{"formula": "LaYCu2GeSi", "sg": "P3m1", "xc": "DFT-r2SCAN", "bulk modulus K [GPa]": 92}